| crystal | symmetry | theory | remark | formation energy [eV per atom] |
|---|---|---|---|---|
| C2 In1 S1 Zr4 | P-6m2 | mBEEF | doubtful: it includes the strain energy of another functional's geometry | -1.16 |
| Mg1 Rh1 Ru1 Ti1 | F-43m | revTPSS | - | -0.49 |
| Mo1 Ru2 Si4 Ti1 | Pm | MACE-MPA-0 (machine-learned potential) | - | -0.45 |
| Br2 Cl2 Cs2 F2 Se1 | Fmmm | r2SCAN+D3(BJ)-ATM | - | -1.68 |
| ordered Cs1.5Li1.5As | R-3m | SCAN+rVV10 | - | -0.62 |
| Ba1 O2 Zn1 | Cmcm | r2SCAN+D3(BJ) | - | -2.30 |
| CaPdAgSi2 | I-4m2 | N12 | - | -0.52 |
| Pb5Au2O8 | I4/mmm | r2SCAN | - | -0.80 |